Relaxed structures from a DFT study of the reaction Rh(CH2CHCH2)(CO)2* → Rh(CH2CHCH)(CO)2* + H* on Rh(211) precovered with 11.2 H per nm²

They can include metastable forms and reference structures, such as a clean host or a free molecule. Learned potentials proposed many of the starting structures, and made any amorphous part.

A slab (H12Rh72), relaxed in rev-vdW-DF2 with the first 36 atoms held:
84
Lattice="10.4379 0 0 -2.0876 10.227 0 0 0 25" pbc="T T F"
Rh 9.394 0.852 6
Rh 7.307 2.557 6
Rh 5.219 4.261 6
Rh 3.131 5.966 6
Rh 1.044 7.67 6
Rh -1.044 9.375 6
Rh 3.479 0 6.778
Rh 1.392 1.704 6.778
Rh -0.696 3.409 6.778
Rh 7.654 5.114 6.778
Rh 5.567 6.818 6.778
Rh 3.479 8.523 6.778
Rh 5.915 0.852 7.556
Rh 3.827 2.557 7.556
Rh 1.74 4.261 7.556
Rh -0.348 5.966 7.556
Rh 8.002 7.67 7.556
Rh 5.915 9.375 7.556
Rh 0 0 8.334
Rh 8.35 1.704 8.334
Rh 6.263 3.409 8.334
Rh 4.175 5.114 8.334
Rh 2.088 6.818 8.334
Rh 0 8.523 8.334
Rh 2.436 0.852 9.112
Rh 0.348 2.557 9.112
Rh 8.698 4.261 9.112
Rh 6.611 5.966 9.112
Rh 4.523 7.67 9.112
Rh 2.436 9.375 9.112
Rh 6.959 0 9.89
Rh 4.871 1.704 9.89
Rh 2.783 3.409 9.89
Rh 0.696 5.114 9.89
Rh -1.392 6.818 9.89
Rh 6.959 8.523 9.89
Rh 9.388 0.845 10.646
Rh 7.3 2.548 10.642
Rh 5.212 4.254 10.646
Rh 3.127 5.955 10.649
Rh 1.036 7.66 10.648
Rh -1.054 9.368 10.649
Rh 1.381 1.683 11.416
Rh 9.733 3.391 11.399
Rh 7.638 5.101 11.399
Rh 5.548 6.804 11.415
Rh 3.457 8.497 11.43
Rh 1.371 10.199 11.43
Rh 5.919 0.858 12.174
Rh 3.82 2.557 12.183
Rh 1.735 4.258 12.19
Rh -0.349 5.965 12.185
Rh 8 7.665 12.189
Rh 5.916 9.367 12.183
Rh 8.327 1.722 13.032
Rh 6.284 3.39 13.032
Rh 4.168 5.088 13.045
Rh 2.07 6.799 13.042
Rh -0.016 8.502 13.042
Rh 8.326 10.215 13.045
Rh 8.69 4.25 13.699
Rh 2.43 0.861 13.793
Rh 0.306 2.575 13.756
Rh 6.637 5.929 13.756
Rh 4.533 7.666 13.793
Rh 2.456 9.399 13.806
H 9.582 1.176 14.225
H 5.497 4.513 14.225
H 3.401 6.274 14.2
H 1.319 8.008 14.198
H -0.796 9.703 14.2
Rh 6.985 0.018 14.428
Rh 4.884 1.733 14.428
Rh 2.75 3.415 14.468
Rh 0.636 5.075 14.476
Rh 9.019 6.753 14.475
Rh 6.972 8.492 14.467
H 3.729 0.332 14.967
H 1.625 2.034 14.957
H 5.838 7.109 14.957
H 3.753 8.831 14.967
H 1.972 4.598 15.514
H 8.299 7.977 15.508
H -0.146 6.215 15.565
